Computed values

vdW-DF-cx gives Mo₂SrSiGeC (#99) (remark: doubtful: it includes the strain energy of another functional's geometry) an enthalpy of mixing ΔH_mix from the P4/mmm end members SrMo₂Si₂C and SrMo₂Ge₂C of -3.226 meV per atom.

rev-vdW-DF2 gives ordered SrMo₂Si₁.₅Ge₀.₅C (#107) (remark: doubtful: it includes the strain energy of another functional's geometry) an enthalpy of mixing ΔH_mix from the P4/mmm end members SrMo₂Si₂C and SrMo₂Ge₂C of -0.981 meV per atom.